a-HfO2-coated a-InGa3Zn2O8, O vacancy with added F (charge +1; 1.1 Å into the amorphous InGa3Zn2O8 from the interface; nearest its centre are F at 0.0 Å, Hf at 2.0 Å and O at 2.6 Å) in a stack
functional: PBEsol on HSE06 geometries
remark: atoms' shifts narrowly missed their lab check; one small model of the interface; includes a wider rearrangement of the stack
defect-induced O 1s XPS binding energy shift in the initial-state approximation for the one atom of the lower-valued of 2 types located 2.9 Å from the center of the defect: 0.28 eV
defect-induced O 1s core-level binding energy shift (initial-state approximation, single atom at 2.9 Å from the defect centre, higher-valued of 2 groups there): 0.55 eV
Ga 2p ΔBE due to the defect (initial state, single atom, r = 3.0 Å from the defect centre): 0.22 eV
O 1s ΔBE due to the defect (initial state, single atom, r = 3.1 Å from the defect centre): -0.44 eV
O 1s ΔBE due to the defect (initial state, single atom, r = 3.2 Å from the defect centre): 0.10 eV
O 1s ΔBE due to the defect (initial state, single atom, r = 3.4 Å from the defect centre): -0.15 eV

a-Al2O3-coated a-InGaZn4O7, O vacancy with added F (charge +1; 2.1 Å into the amorphous Al2O3 from the interface; nearest its centre are F at 0.0 Å, Al at 1.8 Å and Al at 2.3 Å) in a stack
functional: PBEsol on HSE06 geometries
remark: atoms' shifts narrowly missed their lab check; one small model of the interface
defect-induced O 1s core-level binding energy shift (initial-state approximation, single atom at 2.6 Å from the defect centre, higher-valued of 2 groups there): 0.40 eV
initial-state contribution to the defect-induced O 1s binding-energy shift ΔE_B, averaged over 2 atoms at a distance of 2.7 Å from the defect center: 0.46 eV
mean initial-state O 1s core-electron binding energy shift (ΔCEBE) induced by the defect on 2 atoms lying 2.8 Å from its centre, the lower in value of 2 classes at that radius: 0.25 eV
defect-induced O 1s core-level binding energy shift (initial-state approximation, single atom at 2.8 Å from the defect centre, higher-valued of 2 groups there): 0.34 eV
Al 2p ΔBE due to the defect (initial state, single atom, r = 2.9 Å from the defect centre): 0.27 eV
Al 2p ΔBE due to the defect (initial state, single atom, r = 3.0 Å from the defect centre): 0.20 eV

amorphous Al2O3 sandwiched between TiN(001) electrodes with 5.2 additional O atoms/nm², Al on N's site (2.1 Å into the amorphous Al2O3 from the electrode's outer plane; nearest its centre are Al at 0.0 Å, O at 1.9 Å and O at 1.9 Å) in a stack
functional: PBEsol on r2SCAN geometries
remark: atoms' shifts narrowly missed their lab check; one small model of the interface; the stack has a lower, rebuilt form; includes a wider rearrangement of the stack; atoms move off their sites
initial-state O 1s binding-energy shift caused by the defect (one atom 1.9 Å from the defect's centre, the 4th highest in value of 4 sorts there): 0.38 eV
defect-induced O 1s BE shift without final-state effects (one atom 1.9 Å from the defect center, 3rd highest signed value of the 4 site types there): 0.60 eV
defect-induced O 1s XPS binding energy shift in the initial-state approximation for an atom located 1.9 Å from the center of the defect, ranked 2nd of the 4 types there in descending order of value: 1.08 eV
defect-induced ΔE_B(O 1s) (initial state, one atom 1.9 Å from the defect center, highest of 4 distinct values there): 2.63 eV
O 1s ΔBE due to the defect (initial state, single atom, r = 2.0 Å from the defect centre): 1.19 eV
O 1s ΔBE due to the defect (initial state, single atom, r = 2.1 Å from the defect centre): 1.39 eV

SiO2 on Si(001) (model 3), Si vacancy (charge +1; spin moment 1 μB; 3.4 Å into the Si from the interface; nearest its centre are Si at 0.3 Å, Si at 2.2 Å and Si at 2.4 Å) in a stack
functional: PBEsol on HSE06 geometries
remark: atoms' shifts narrowly missed their lab check; one small model of the interface; atoms move off their sites; the defect has rebonded away from its first site
O 1s ΔBE due to the defect (initial state, single atom, r = 3.8 Å from the defect centre): 1.19 eV
initial-state contribution to the defect-induced Si 2p binding-energy shift ΔE_B, averaged over 4 atoms at a distance of 3.8 Å from the defect center: 0.20 eV
O 1s ΔBE due to the defect (initial state, single atom, r = 3.9 Å from the defect centre): 0.44 eV
defect-induced Si 2p XPS binding energy shift in the initial-state approximation for the one atom of the lower-valued of 2 types located 3.9 Å from the center of the defect: 0.20 eV
defect-induced Si 2p core-level binding energy shift (initial-state approximation, single atom at 3.9 Å from the defect centre, higher-valued of 2 groups there): 0.34 eV
Si 2p ΔBE due to the defect (initial state, single atom, r = 4.0 Å from the defect centre): 0.16 eV

metal-insulator-metal stack (monoclinic HfO2(010), W(110) electrodes, O excess of 5.6 atoms/nm²), Si on Hf's site (2.0 Å into the monoclinic HfO2(010) from the electrode's outer plane; nearest its centre are Si at 0.0 Å, O at 1.6 Å and O at 1.7 Å) in a stack
functional: PBEsol on r2SCAN geometries
remark: atoms' shifts narrowly missed their lab check; one small model of the interface; includes a wider rearrangement of the stack
O 1s ΔBE due to the defect (initial state, single atom, r = 1.6 Å from the defect centre): 0.16 eV
defect-induced O 1s XPS binding energy shift in the initial-state approximation for the one atom of the lower-valued of 2 types located 1.7 Å from the center of the defect: 0.11 eV
defect-induced O 1s core-level binding energy shift (initial-state approximation, single atom at 1.7 Å from the defect centre, higher-valued of 2 groups there): 0.20 eV
W 4f ΔBE due to the defect (initial state, single atom, r = 2.6 Å from the defect centre): 0.02 eV
defect-induced W 4f XPS binding energy shift in the initial-state approximation for the one atom of the lower-valued of 2 types located 2.7 Å from the center of the defect: -0.55 eV
defect-induced W 4f core-level binding energy shift (initial-state approximation, single atom at 2.7 Å from the defect centre, higher-valued of 2 groups there): -0.09 eV

a-Al2O3-coated a-In3GaZn2O8, O vacancy (charge 0; 3.3 Å into the amorphous Al2O3 from the interface; nearest its centre are Al at 1.8 Å, Al at 1.8 Å and Al at 1.9 Å) in a stack
functional: PBEsol on HSE06 geometries
remark: atoms' shifts narrowly missed their lab check; one small model of the interface
O 1s ΔBE due to the defect (initial state, single atom, r = 2.7 Å from the defect centre): 0.26 eV
O 1s ΔBE due to the defect (initial state, single atom, r = 2.8 Å from the defect centre): 0.23 eV
O 1s ΔBE due to the defect (initial state, single atom, r = 2.9 Å from the defect centre): 0.19 eV
O 1s ΔBE due to the defect (initial state, single atom, r = 3.0 Å from the defect centre): 0.10 eV
Al 2p ΔBE due to the defect (initial state, single atom, r = 3.1 Å from the defect centre): 0.22 eV
initial-state contribution to the defect-induced O 1s binding-energy shift ΔE_B, averaged over 2 atoms at a distance of 3.1 Å from the defect center: 0.08 eV

a-Al2O3-coated a-InGa3Zn2O8, interstitial O (charge 0; 6.4 Å into the amorphous InGa3Zn2O8 from the interface; nearest its centre are O at 0.0 Å, Ga at 1.9 Å and Zn at 2.0 Å) in a stack
functional: PBEsol on HSE06 geometries
remark: atoms' shifts narrowly missed their lab check; one small model of the interface; includes a wider rearrangement of the stack; atoms move off their sites
initial-state contribution to the defect-induced O 1s binding-energy shift ΔE_B, averaged over 2 atoms at a distance of 3.3 Å from the defect center: -0.03 eV
Zn 2p ΔBE due to the defect (initial state, single atom, r = 3.3 Å from the defect centre): 0.01 eV
O 1s ΔBE due to the defect (initial state, single atom, r = 3.5 Å from the defect centre): 0.04 eV

a-ZrO2-coated a-SiO2, interstitial H (charge +1; 2.0 Å into the amorphous SiO2 from the interface; nearest its centre are H at 0.0 Å, O at 1.0 Å and Si at 2.3 Å) in a stack
functional: PBEsol on HSE06 geometries
remark: atoms' shifts narrowly missed their lab check; one small model of the interface
O 1s ΔBE due to the defect (initial state, single atom, r = 3.5 Å from the defect centre): 0.22 eV
Si 2p ΔBE due to the defect (initial state, single atom, r = 3.5 Å from the defect centre): 0.12 eV
O 1s ΔBE due to the defect (initial state, single atom, r = 3.6 Å from the defect centre): 0.24 eV

SiO2 on Si0.5Ge0.5(001) biaxially strained to the Si lattice constant, O vacancy (charge 0; 2.7 Å into the amorphous SiO2 from the interface; nearest its centre are Si at 1.2 Å, Si at 1.5 Å and O at 2.1 Å) in a stack
functional: PBEsol on HSE06 geometries
remark: atoms' shifts narrowly missed their lab check; one small model of the interface; the alloy is an ordered stand-in
defect-induced O 1s XPS binding energy shift in the initial-state approximation for the one atom of the lower-valued of 2 types located 3.8 Å from the center of the defect: -0.05 eV
defect-induced O 1s core-level binding energy shift (initial-state approximation, single atom at 3.8 Å from the defect centre, higher-valued of 2 groups there): 0.04 eV
Si 2p ΔBE due to the defect (initial state, single atom, r = 3.8 Å from the defect centre): 0.03 eV
initial-state contribution to the defect-induced Si 2p binding-energy shift ΔE_B, averaged over 2 atoms at a distance of 3.9 Å from the defect center: 0.01 eV

amorphous HfO2 and amorphous SiO2 between TiN(001) electrodes with 1.7 more O per nm², interstitial H (1.0 Å outside the electrode's outer plane against the amorphous HfO2; nearest its centre are H at 0.0 Å, N at 1.0 Å and O at 2.2 Å) in a stack
functional: PBEsol on r2SCAN geometries
remark: atoms' shifts narrowly missed their lab check; one small model of the interface; the stack has a lower, rebuilt form
O 1s ΔBE due to the defect (initial state, single atom, r = 2.7 Å from the defect centre): 0.07 eV
initial-state contribution to the defect-induced N 1s binding-energy shift ΔE_B, averaged over 2 atoms at a distance of 3.1 Å from the defect center: 0.00 eV
initial-state contribution to the defect-induced Hf 4f binding-energy shift ΔE_B, averaged over 3 atoms at a distance of 3.1 Å from the defect center: 0.07 eV
Ti 2p ΔBE due to the defect (initial state, single atom, r = 3.1 Å from the defect centre): 0.20 eV
Hf 4f ΔBE due to the defect (initial state, single atom, r = 3.2 Å from the defect centre): 0.05 eV

GeO2 on Ge(001), interstitial H (charge +1; 1.0 Å into the amorphous GeO2 from the interface; nearest its centre are H at 0.0 Å, O at 1.0 Å and O at 1.5 Å) in a stack
functional: PBEsol on HSE06 geometries
remark: atoms' shifts narrowly missed their lab check; one small model of the interface
O 1s ΔBE due to the defect (initial state, single atom, r = 1.0 Å from the defect centre): 1.87 eV
O 1s ΔBE due to the defect (initial state, single atom, r = 1.5 Å from the defect centre): 0.92 eV
Ge 2p ΔBE due to the defect (initial state, single atom, r = 2.3 Å from the defect centre): 0.96 eV
Ge 2p ΔBE due to the defect (initial state, single atom, r = 2.4 Å from the defect centre): 0.68 eV
Ge 2p ΔBE due to the defect (initial state, single atom, r = 2.6 Å from the defect centre): 0.69 eV
O 1s ΔBE due to the defect (initial state, single atom, r = 2.7 Å from the defect centre): 0.72 eV

HfO2/SiO2 gate stack on Si0.75Ge0.25(001) biaxially strained to Si, Si dangling bond (backed by two Ge and one O) with added CH3 (charge 0; 1.1 Å into the amorphous SiO2 from the Si0.75Ge0.25/SiO2 interface at the channel's lower face; nearest its centre are C at 0.1 Å, H at 1.1 Å and H at 1.2 Å) in a stack
functional: PBEsol on HSE06 geometries
remark: atoms' shifts narrowly missed their lab check; one small model of the interface; the alloy is an ordered stand-in
O 1s ΔBE due to the defect (initial state, single atom, r = 4.2 Å from the defect centre): 0.02 eV
Si 2p ΔBE due to the defect (initial state, single atom, r = 4.2 Å from the defect centre): -0.06 eV
O 1s ΔBE due to the defect (initial state, single atom, r = 4.3 Å from the defect centre): 0.03 eV
O 1s ΔBE due to the defect (initial state, single atom, r = 4.4 Å from the defect centre): 0.01 eV
initial-state contribution to the defect-induced Si 2p binding-energy shift ΔE_B, averaged over 2 atoms at a distance of 4.4 Å from the defect center: 0.01 eV
Hf 4f ΔBE due to the defect (initial state, single atom, r = 4.4 Å from the defect centre): 0.03 eV